r²SCAN gives CaIrSn (space group P4/nmm) (pressure: 6 GPa) a wavenumber of the lowest-lying optical phonon at the Brillouin zone centre (negative if imaginary) of 94.01 cm-1.
GGA-PBEsol predicts that LuNaO2 (space group P6_3/mmc) (-2% uniaxial deformation along [1-100]) has a static k value of 14.5.